* OsOCl3 → OsOCl2 + Cl (gas phase): PBE0-D3(BJ)//ωB97X-D3(BJ) (remark: not checked against measurements) BDE at 0 K 2.67 eV
* 4H-SiC (P63mc), interstitial Ni, net spin 2 μB at charge +2 and 1 μB at charge +1, in a metastable form at charge +1: HISS (remark: such barriers missed their lab check, and real ones can be far lower) classical hole capture barrier at charge +1 from the configuration coordinate diagram 0.00 eV, hole capture barrier from Marcus theory (initial charge state +1) 0.01 eV
* anatase TiO2 (I41/amd), interstitial Mo: DD-RSH-CAM (remark: a lower state may be missing; less sure for a partly filled d or f shell; a charge may not be stable; this method missed its lab check) transition level (+3/+4) above Ev 3.62 eV, transition level (+3/+4) below Ec 1.04 eV, triple donor level (+2/+3) above Ev 3.69 eV, triple donor level (+2/+3) below Ec 0.97 eV
* low-density a-InGaZnO4 (ρ = 4.75 g/cm³), O atom (bonded to 1 In, 1 Ga and 1 Zn; 2.42 Å from the defect) at an O vacancy holding two H (charge +2; as one H on metal and a hydroxyl; the missing O was bonded to 2 In, 1 Ga and 1 Zn; nearest metals Zn at 2.0 Å, Ga at 2.1 Å, In at 2.6 Å, In at 2.7 Å and Ga at 3.3 Å): DFT-r2SCAN (remark: such values missed their lab check; a learned potential made the glass) C_Q (e²qQ/h) of ¹⁷O 4.70 MHz, quadrupole asymmetry parameter η 0.13
* Ga-Zn-O in the amorphous phase (Ga:Zn at. ratio 1:2), O atom (bonded to 1 Ga and 3 Zn at 1.87 to 2.14 Å), defect-free, quenched sample 1: DFT-r2SCAN (remark: such values missed their lab check; a learned potential made the glass) C_Q (e²qQ/h) of ¹⁷O 3.29 MHz, quadrupole asymmetry parameter η 0.36
* amorphous solid Ru80Al20, melt-quenched: DFT-PBEsol (remark: one sample is partly crystalline; a learned potential made the glass) typical Al–Al NN distance 2.73 angstrom, characteristic distance from Al to its nearest Ru neighbour 2.49 angstrom, typical Ru–Ru NN distance 2.50 angstrom
* GaN, Sb_Ga: DFT-HSE06 shortest Sb–N bond length, q = +2 1.97 angstrom, displacement of Sb from the lattice site in charge state +2 0.02 angstrom, shortest Sb–N bond length, q = +1 2.06 angstrom, displacement of Sb from the lattice site in charge state +1 0.02 angstrom, shortest Sb–N bond length, q = 0 2.08 angstrom, displacement of Sb from the lattice site in charge state 0 0.08 angstrom
* adsorbed CH3CO2H on the bare (110) facet of RuAl, coverage 1.00 per nm², intact: r2SCAN+rVV10 (remark: this method missed its lab check) Ead (negative values indicate attraction to the surface) -1.07 eV
* α-Al2O3 (0001) (hydroxylated, bridging OH: 15.3 nm⁻²), B atom (bonded to 3 H, and to O of the surface) of intact adsorbed BH3, coverage 0.73 per nm²: r2SCAN on r2SCAN+rVV10 geometries ground-state Bader charge of B 1.89 e, B Bader charge (core-hole state, incl. hole charge) 0.32 e, number of electrons gained by the adsorbate on core-hole formation from Bader analysis, which overestimates the charge transfer 0.40
* isolated neutral Ti–Hg atom pair, lowest electronic state found: scalar-relativistic r2SCAN highest occupied molecular orbital energy at a separation of 2.2 Å -3.63 eV, highest occupied molecular orbital energy at a separation of 2.4 Å -3.50 eV, highest occupied molecular orbital energy at a separation of 2.6 Å -3.38 eV
* the aqueous cleavage of the Ti-N bond of Ti(OH)3-NHTi(OH)3 (a cluster model of the oxidised surface of a nitride of Ti) by HF2⁻ with NH4⁺, 3 further explicit waters, etchant at 1 mol/L, its parts already together, a path on which the metal first binds the new group: LC-ωPBE-D3(BJ)/SMD//B3LYP-D4 (remark: this method missed its lab check; the metal has fewer neighbors than in many solids, so may react far more easily than its film; the metal may hold too few waters; ωB97M-V's barriers on metals are below measured ones; forms with a further bridge, which can be much lower, were left out) ΔG‡ at 25 °C (maximum rise in G from the reactants or any prior minimum) 25.9 kJ/mol, per-bond log10 TST rate (rate in s⁻¹) for 1 M preassociated etchant at T = 25 °C 8.3
* gas-phase reaction SiH2Et2 → SiHEt2 + H: a collision-limit estimate on PBE0-D3(BJ) (remark: not checked against measurements) log10 of the upper limit to the high-pressure-limit rate constant (s⁻¹) at 200 °C -23.7, log10 of the upper limit to the high-pressure-limit rate constant (s⁻¹) at 300 °C -16.6, log10 of the upper limit to the high-pressure-limit rate constant (s⁻¹) at 400 °C -11.5
* aqueous [Ni(C3H2O4)(H2O)4] complex, octahedral, triplet, ligand bound by 2 carboxyl O; ligand, in any protonation state: malonate: ωB97M-V/SMD//B3LYP-D4 with no outer waters WBI(Ni–O_carboxyl) 0.21, minimum nickel–water Wiberg bond index 0.14, Ni–H₂O Wiberg bond order (highest value) 0.15
* beta-Ga2O3 (C2/m), F on O's site, in its lowest form at each charge: DFT-r2SCAN (remark: not checked against measurements) relaxation volume at charge +1, Fermi level at the top of the valence band 1.1 Å^3, defect relaxation volume in charge state +1 at EF = E_CBM 8.4 Å^3, ∂E^f/∂ε_biax, (001) plane, tensile ε > 0, q = +1, EF = VBM -10 meV/%, strain coefficient of the formation energy for uniaxial stress along [100], tension positive, charge state q = +1, EF = VBM 18 meV/%
* electron-impact cracking of BH2(NH3) gas to BH2⁺ + NH3 + 2e⁻: PBE0-D3(BJ)//ωB97X-D3(BJ) (remark: not checked against measurements) thermochemical threshold at 0 K 9.87 eV
* the fcc Rh(111) / 1 atomic plane of hcp Ti(0001) / fcc Rh(111) junction, listed from the bottom up, matched at 16:13:16 surface cells, strained by up to 1%, each crystal's close-packed rows turned from the last one's by 14° then 14°, the two leads twinned: PBEsol + Landauer transport (remark: the same calculation in r2SCAN missed its lab check on sharp joins of pure metals; an idealized interface) area-specific resistance 0.806 fΩ m², mean electron reflection probability 64.1 %, specific Landauer conductance (per unit area) 0.7959 ×10¹⁵ S/m²